Computed values

ZrSi5Ge6 (space group P3m1, No. 156) by DFT-LDA → N(E) within ~0.4 eV of E_F 0.294 states/eV per atom
Sr6FeCoC8 (space group P-1, No. 2) by r2SCAN meta-GGA → N(E) within ~0.4 eV of E_F 0.295 states/eV per atom, DOS spin polarization near E_F -6.47 %, highest spin moment of any atom 1.658 μ_B
MnRh2In4 (space group P4/mmm, No. 123) by r²SCAN+rVV10 → N(E) within ~0.4 eV of E_F 0.427 states/eV per atom, highest spin moment of any atom 3.921 μ_B
Mo2WPt6Cu3 (space group Cmmm) by r2SCAN meta-GGA → N(E) within ~0.4 eV of E_F 0.534 states/eV per atom
HfReSe3Te (space group Pm, No. 6) by r²SCAN+rVV10 → N(E) within ~0.4 eV of E_F 0.543 states/eV per atom
PuGe2 (space group C2/c), +2.25% uniaxial strain along [001], other dimensions held by r2SCAN meta-GGA → N(E) within ~0.4 eV of E_F 1.009 states/eV per atom, highest spin moment of any atom 5.095 μ_B, strain energy E_s 3.174 meV/atom, uniaxial stress (tension positive) 2.005 GPa
NbW2MoS8 (space group P3m1, No. 156), +2.4% axial strain along [1-100] at fixed cross-section by rVV10 → N(E) within ~0.4 eV of E_F 0.210 states/eV per atom, strain energy E_s 6.536 meV/atom, uniaxial stress (tension positive) 4.540 GPa
YMnRh2 (space group Pmmm) by r2SCAN meta-GGA → N(E) within ~0.4 eV of E_F 0.430 states/eV per atom, highest spin moment of any atom 4.093 μ_B
Sr2NiTaO6 (space group Fm-3m), no spin by LDA+U → N(E) within ~0.4 eV of E_F 0.299 states/eV per atom
Sc3RhGaAl2SnGe (space group Imm2, No. 44) by r2SCAN meta-GGA → N(E) within ~0.4 eV of E_F 0.332 states/eV per atom, total-energy difference E − E(ordered Pm) 5.879 meV/atom
Cu2GeS3 (space group Cm, No. 8) by SOGGA11 → N(E) within ~0.4 eV of E_F 0.362 states/eV per atom
CoSnF6 (space group I4/m, No. 87), ferromagnetic by r2SCAN meta-GGA (remark: doubtful: the run may have ended in a false, metastable or unconverged electronic or spin state) → N(E) within ~0.4 eV of E_F 0.368 states/eV per atom, DOS spin polarization near E_F -100 %